{"formula": "NdP5(010) surface", "sg": "P21/m", "case": "outermost layer half a layer of NdP, subsurface P", "xc": "r2SCAN", "outward shift δz of outer Nd atoms with respect to mid-slab [Å]": -0.58, "outward shift δz of outer P atoms with respect to mid-slab [Å]": 0.20}
{"formula": "TiGeO4", "sg": "P21/c", "case": "F_O defect, Wyckoff 4e, x = 0.16, y = 0.19, z = 0.36", "xc": "r²SCAN with HSE06 band edges", "remark": "further charges may be stable", "zero-phonon energy for hole capture at a centre of charge 0 [eV]": 2.92, "lattice relaxation energy for hole capture by the 0 charge state [eV]": 0.80, "average phonon energy ⟨ħω⟩ for hole trapping at a defect of charge 0 [meV]": 80, "HR factor S, lower limit (h⁺ capture, charge state 0)": 10.0, "classical activation energy for non-radiative capture of a hole by the defect with charge 0 [eV]": 1.41, "luminescence band maximum for radiative capture of a hole by the defect with charge 0 [eV]": 2.12}